First-principles data

Within DFT-r2SCAN, cubic Ba₆PbO₈ in Fm-3m is found to have a shear modulus of 35 GPa and a Young's modulus of 91 GPa.